Computed values

* zinc-blende CdS in F-43m, Br on S's site: DD-RSH-CAM nearest-neighbour Br–Cd distance, charge state +1 2.81 Å, Br off-site displacement, q = +1 0.00 Å